Simulation summary

According to r2SCAN with a full core hole, an O atom (of a hydroxyl; neighbours Zn at 2.05 Å (which has 4 O), Zn at 2.09 Å (5 O), In at 2.28 Å (6 O); H at 0.971 Å; 0.97 Å from the defect) at interstitial H (charge +1; as a hydroxyl; nearest metals Zn at 2.3 Å, Zn at 2.3 Å, Zn at 2.5 Å, In at 2.6 Å and Ga at 2.9 Å) in amorphous-phase InGaZnO4 (remark: such values missed their lab check; a learned potential made the glass) has an O K-edge absorption onset shift relative to the same atom without the defect of 2.16 eV and a shift of the intensity-weighted mean energy of the O K-edge absorption vs. the same atom with the defect absent of 0.88 eV.
At the r2SCAN ΔSCF on r2SCAN+rVV10 geometries level, a C atom (in C4H11NSi; bonded to 3 H and N; C-N 1.51 Å) of reacted SiMe3(NMe2) (split into C4H11NSi (on N and Si), H (on N) and CH3 (on Si)) on bare β-Si3N4(0001) (coverage 0.67 per nm²) (remark: not checked against measurements; the surface is metastable, as it has a lower form; other products may be lower) shows a C 1s binding energy shift vs. C bound to 3 H and N in gas-phase DMATMS of 0.65 eV, a C 1s core-electron binding-energy shift excluding final-state relaxation, relative to C coordinated by 3 H and N in gas-phase SiMe₃(NMe₂) of 1.95 eV and a ΔBE_FS(C 1s) (final-state term, vs C bonded to 3 H and N in gas-phase Me3SiNMe2) of -1.30 eV.